First-principles data

Q: What does r2SCAN+D3(BJ)-ATM give for BiAs3S2Te4 (space group R3m)?
A: The conduction-band effective mass is 0.13 m_0.

Q: What does PET-MAD-S 1.6 (machine-learned potential) give for B4N3P (space group Cm) (-1.5% equibiaxial strain in (001))?
A: The atomic volume is 7.1 Å³ per atom.

Q: What does LDA give for Li2MgZnAs2 (space group P-4m2) (2/2 SL)?
A: The atomic volume is 17.5 Å³ per atom.

Q: What does rVV10 give for Sn2S2SeTe (space group P3m1) (on the lattice of Zr2S2SeTe)?
A: The lowest zone-centre optic mode frequency (negative when imaginary) is 25.92 cm-1.

When unstrained In2O3 (cubic, Ia-3) is measured, the band gap is 2.8 eV (direct).
Q: What does DD-RSH-CAM+SOC give for In2O3 (space group C2/m) (constrained to the Sc2O3 lattice)?
A: The calculated band-gap energy is 3.89 eV.

Task: estimate the HLE16 result for KSrHgBi (space group F-43m).
Answer: average electronic part of the relative permittivity 13.47, direction-averaged n(0) 3.670 and birefringence (ne − no) 0.000

Task: estimate the r2SCAN result for TiAuAl (space group Immm).
Answer: atomic volume 16.2 Å³ per atom

Task: estimate the optB88-vdW result for stannite Cu2ZnSnS4.
Answer: lowest zone-centre optic mode frequency (negative when imaginary) 53.56 cm-1

Task: estimate the HISS+SOC result for Ba2AuP (space group Fm-3m).
Answer: calculated min. direct gap 1.392 eV

Task: estimate the r2SCAN result for TiMo2Sb (space group Ama2).
Answer: electrical resistivity at 300 K 40.6 μΩ cm

Q: What does r2SCAN give for Cd2B (space group P-3m1)?
A: The ΔEf is 0.27 eV per atom.

Task: estimate the HSE06 result for Sc4AsTe3 (space group Cmmm) (constrained to the La4AsTe3 lattice).
Answer: mean density of states in a window of roughly ±0.2 eV centred on EF 0.493 states/eV per atom